First-principles data

Crystal, Space group, Method, Result
TaCo₄Al₃, "I4/mmm, tetragonal", r2SCAN, unscreened plasma energy of free electrons 3.39 eV; least unscreened plasma energy over polarisations 2.20 eV; lowest plasmon 21.04 eV; sunlight absorbed by an opaque piece 51 %; daylight through a 10 nm film 27 %; width of hyperbolic range 0.00 eV
HfNiAu, Cmcm, r2SCAN, colour CIELAB (L*) 73; colour CIELAB (a*) -1; colour CIELAB (b*) -5; colour CIELAB (C*) 5
Sc₃CoPt₂, "Cmmm, orthorhombic", r2SCAN, computed band gap 0.00 eV
KInUCl6, P-31c, HSE06, computed least direct gap 2.94 eV
Ca₂Rh₃Si₅, "C2/c, monoclinic", r2SCAN, shear modulus 66.8 GPa; Young's modulus 172 GPa; Poisson ratio 0.29; density 5.35 g/cm³; hydrostatic bulk modulus 135 GPa; universal anisotropy index 0.35
C₁₃H₈Co₂MoO₇, "P-1, triclinic", r2SCAN+rVV10, mean Bader charge (Co) 0.50 e; mean Bader charge (Mo) 1.22 e; mean Bader charge (H) 0.09 e; mean Bader charge (C) 0.41 e; mean Bader charge (O) -1.18 e
TlCu4S3, P4/mmm, r2SCAN, states at the Fermi level per eV per atom of its element (Tl 6s) 0.034; states at the Fermi level per eV per atom of its element (Tl 6p) 0.037; states at the Fermi level per eV per atom of its element (Cu 3d) 0.40; states at the Fermi level per eV per atom of its element (S 3p) 0.59
Ba2Ag3In4Al, P-4m2, r2SCAN, unscreened plasma energy of free electrons 4.45 eV; least unscreened plasma energy over polarisations 3.34 eV; lowest plasmon 10.26 eV; plasmonic quality −ε1/ε2 at 633 nm 0.69; sunlight absorbed by an opaque piece 37 %; daylight through a 10 nm film 36 %